- Sr2SbI (R-3m): SCAN+rVV10 electron effective mass m* 0.38 m0
- Zn7HgS7Se (P3m1): DFT-PBEsol (remark: doubtful: the gap is so narrow that the bands may be inverted) electron effective mass m* 0.11 m0
- Cs3SO4F (P-43m): mBJ electron effective mass m* 0.99 m0
- MgCdSSe (P3m1): WC electron effective mass m* 0.16 m0